Formula; System; Functional; Remark; Monolayer thickness (from the uncoated surface's top atom to the molecules', not counting H) [Å]
Ru(0001) (clean surface); ordered monolayer of the phosphonic acid C6H7O3P (R-PO(OH)2 → RPO3* + H2, R = phenyl), 3.97 molecules/nm², 2 per cell; rev-vdW-DF2; this kind of calculation missed its lab check; 7.1
bare Cu(100); ordered monolayer of the phosphonic acid C4H11O3P (R-PO(OH)2 → RPO3* + H2, R = butyl), 4.51 molecules per nm², 2 per cell; rev-vdW-DF2; this kind of calculation missed its lab check; 6.8
W(110) (clean surface); ordered monolayer of the sulfonic acid C8H18O3S (R-SO3H → RSO3* + ½ H2, R = octyl), 4.72 molecules/nm², 1 per cell; rev-vdW-DF2; this kind of calculation missed its lab check; 11.5
bare anatase TiO2(101); ordered monolayer of the sulfonic acid C12H26O3S (R-SO3H → RSO3* + H*, R = dodecyl, H* on a surface anion), 5.17 molecules per nm², 2 per cell; rev-vdW-DF2; this kind of calculation missed its lab check; 16.6